Simulation summary

| Compound | Space group | Case | experiment | Theory | Remark | Result |
|---|---|---|---|---|---|---|
| Sr3Sn | Pm-3m | - | - | DFT (r2SCAN) | - | net magnetization 0.00 Bohr magnetons per atom |
| Cr3Si-type HgZr3 | - | - | - | DFT (r2SCAN) | - | formation energy -0.22 eV/atom |
| Mg4CdSe5 | R3m | - | - | r²SCAN+rVV10 | - | shallow-donor binding energy in the hydrogenic effective-mass approximation 59.5 meV; a_B* of a hydrogen-like donor 17.0 Å; static permittivity ε_s in the screened Coulomb potential of a point charge 7.1 |
| O9V2Zn4 | P21, monoclinic | Ta_V center | - | the study of a defect (r²SCAN, against HSE06's band edges, with one trapped carrier's self-interaction removed) | - | defect formation energy at mid-gap under the most favorable growth conditions 0.58 eV |
| cubic perovskite BaO3Sn | - | (100) surface | BaO3Sn (Pm-3m): electron affinity 3.91 eV, ionisation energy 7.01 eV | r²SCAN+rVV10 | from the mean of two faces 2.0 eV apart | electron affinity at the semilocal level 3.37 eV; semilocal ionization energy 5.05 eV |
| GeIn2Se | I-42d, tetragonal | - | - | hybrid DFT (HSE06) | - | calculated lowest direct bandgap 0.49 eV |
| Al15As8AuBi8 | C2, monoclinic | - | - | r²SCAN+rVV10 | - | net magnetization 0.00 Bohr magnetons per atom |
| Fe5Ga7Nd | Imm2, orthorhombic | - | - | DFT (r2SCAN) | - | density 7.79 g/cc; energy relative to competing phases 25 meV atom⁻¹; DOS at the Fermi level 0.45 per eV per atom |
| Cu2In2S5Zn | Cm, monoclinic | - | - | hybrid DFT (HSE06) | - | calculated energy gap 1.20 eV |
| PtSb2Sr3 | Pnma, orthorhombic | - | - | r²SCAN+rVV10 | - | shear modulus μ 25 GPa; elastic modulus 64 GPa |
| AsNiSe3 | C2/m, monoclinic | - | - | r²SCAN+rVV10 | - | density 5.51 g/cc; energy relative to competing phases 96 meV atom⁻¹; E_coh per atom 3.38 eV/atom |
| Ga4V2Zr | I4/mmm, tetragonal | - | - | r²SCAN+rVV10 | - | net magnetization 0.00 Bohr magnetons per atom |